Simulation summary

formula  symmetry  system  method  remark  result
trigonal Pt3S2Se4  P-3m1  -  RPBE  doubtful  density of states within about 0.2 eV of the Fermi energy 0.178 states/eV per atom
hexagonal Ba2AgAuP2  P-6m2  -  DFT (LDA)  doubtful  density of states within about 0.2 eV of the Fermi energy 0.077 states/eV per atom
orthorhombic Mn2FePtCu4  Pmm2  -  DFT-PBE  -  density of states within about 0.2 eV of the Fermi energy 0.571 states/eV per atom; spin polarization ratio near the Fermi energy -25.69 %; maximum atom-resolved spin moment 3.635 Bohr magnetons
PbBi  P-6m2  -  DFT-PBEsol  -  density of states within about 0.2 eV of the Fermi energy 0.547 states/eV per atom; average band velocity magnitude at E_F 11.56 10⁵ m/s
SiGe  P63/mmc  -  GFN1-xTB (tight binding)  -  density of states within about 0.2 eV of the Fermi energy 0.494 states/eV per atom; average band velocity magnitude at E_F 6.309 10⁵ m/s; energy difference ΔE with respect to the Pmma phase 381.8 meV/atom
trigonal SnTiTe4  P-3m1  P = 6 GPa  LDA (VWN)  -  density of states within about 0.2 eV of the Fermi energy 0.610 states/eV per atom
2H-niobium diselenide  P63/mmc  biaxially strained by +1% in the (0001) plane  optB88-vdW  -  density of states within about 0.2 eV of the Fermi energy 0.948 states/eV per atom
trigonal Al2NP  P-3m1  -  LDA (VWN)  -  density of states within about 0.2 eV of the Fermi energy 0.301 states/eV per atom; average band velocity magnitude at E_F 9.756 10⁵ m/s
orthorhombic Ga3NAs2  Imm2  -  DFT-PBEsol  -  density of states within about 0.2 eV of the Fermi energy 0.038 states/eV per atom
LiFeP  P4/nmm  +3% uniaxial strain along [001]  LDA (VWN)  -  density of states within about 0.2 eV of the Fermi energy 0.511 states/eV per atom
tetragonal tin monoxide  -  biaxially strained by -1.6% in the (001) plane  PBE+D3(BJ)  -  density of states within about 0.2 eV of the Fermi energy 0.059 states/eV per atom; elastic strain energy 5.237 meV/atom; direction-averaged in-plane stress σ_ip (positive for tension) -2.808 GPa
simple cubic antimony  -  -  PBE+D3  doubtful  density of states within about 0.2 eV of the Fermi energy 0.509 states/eV per atom
monoclinic CoNiAu2Sn4  C2/m  biaxially strained by -4.5% in the (001) plane  DFT (r2SCAN)  -  density of states within about 0.2 eV of the Fermi energy 0.423 states/eV per atom; elastic strain energy 39.58 meV/atom; direction-averaged in-plane stress σ_ip (positive for tension) -7.338 GPa
AgCo3  Pmmm  on the lattice of FeCo3  DFT-PBEsol  -  density of states within about 0.2 eV of the Fermi energy 0.974 states/eV per atom; average band velocity magnitude at E_F 3.062 10⁵ m/s; spin polarization ratio near the Fermi energy -70.36 %; maximum atom-resolved spin moment 1.550 Bohr magnetons; direction-averaged ω_p 6.371 eV; orientation-averaged ρλ product 6.455 10⁻¹⁶ Ω m²
trigonal PtCuSn2  P-3m1  +2% equibiaxial strain in (0001), other strain components zero  WC  -  density of states within about 0.2 eV of the Fermi energy 0.410 states/eV per atom; average band velocity magnitude at E_F 8.802 10⁵ m/s; elastic strain energy 10.96 meV/atom; direction-averaged in-plane stress σ_ip (positive for tension) 4.222 GPa
rhombohedral Al4C2Ge  R3m  P = 8 GPa  DFT-PBE  -  density of states within about 0.2 eV of the Fermi energy 0.273 states/eV per atom
hexagonal MoRu  P-6m2  uniaxial [11-20] strain of +2%  DFT (r2SCAN)  -  density of states within about 0.2 eV of the Fermi energy 0.861 states/eV per atom; average band velocity magnitude at E_F 5.116 10⁵ m/s
rhombohedral AlVGe2  R3m  P = 5 GPa  DFT-PBEsol  doubtful  density of states within about 0.2 eV of the Fermi energy 0.648 states/eV per atom
Li2I3  R-3c  on the lattice of Ag2I3  DFT-PBE  -  density of states within about 0.2 eV of the Fermi energy 1.151 states/eV per atom
SnPtS2Te2  P2/m  +1.5% biaxial strain in the (001) plane  DFT (LDA)  -  density of states within about 0.2 eV of the Fermi energy 0.227 states/eV per atom
hexagonal LiMg4As3  P-6m2  -  revPBE  doubtful  density of states within about 0.2 eV of the Fermi energy 0.043 states/eV per atom
tetragonal TiNb4Ru5  P4/mmm  +3.6% shear, axes [001] and [100]  WC  -  density of states within about 0.2 eV of the Fermi energy 1.000 states/eV per atom
hexagonal Ti3Co3Ge2Si  P-6  +1.5% shear, axes [11-20] and [1-100]  RPBE  -  density of states within about 0.2 eV of the Fermi energy 0.754 states/eV per atom
trigonal Ge2InSbTe5  P3m1  -  rev-vdW-DF2  -  density of states within about 0.2 eV of the Fermi energy 0.331 states/eV per atom
Mo  Im-3m  at 5 GPa  DFT-PBE  -  density of states within about 0.2 eV of the Fermi energy 0.631 states/eV per atom; average band velocity magnitude at E_F 7.905 10⁵ m/s
TiTaRu2Si4  P2/m  -  DFT-PBEsol  -  density of states within about 0.2 eV of the Fermi energy 0.519 states/eV per atom
cubic PtCu  Pm-3m  -  MS2  -  density of states within about 0.2 eV of the Fermi energy 1.067 states/eV per atom; average band velocity magnitude at E_F 3.097 10⁵ m/s; energy difference ΔE with respect to the P3m1 phase 13.31 meV/atom
hexagonal MgCuO2  P-6m2  -  WC  -  density of states within about 0.2 eV of the Fermi energy 0.436 states/eV per atom; average band velocity magnitude at E_F 2.992 10⁵ m/s; spin polarization ratio near the Fermi energy 7.08 %
orthorhombic Nb2CoNi  Pmmm  at the lattice parameters of Mo2CoNi  DFT (r2SCAN)  -  density of states within about 0.2 eV of the Fermi energy 0.864 states/eV per atom; average band velocity magnitude at E_F 4.270 10⁵ m/s
tetragonal HfAgGa2  P4/mmm  biaxially strained by -1.5% in the (001) plane  revTPSS  -  density of states within about 0.2 eV of the Fermi energy 0.319 states/eV per atom; average band velocity magnitude at E_F 7.207 10⁵ m/s
hexagonal MnPtP  P-62m  -  DFT-PBE  -  density of states within about 0.2 eV of the Fermi energy 0.670 states/eV per atom; spin polarization ratio near the Fermi energy -10.68 %; maximum atom-resolved spin moment 3.176 Bohr magnetons
WTiO4  I-4m2  -  DFT (r2SCAN)  -  density of states within about 0.2 eV of the Fermi energy 0.304 states/eV per atom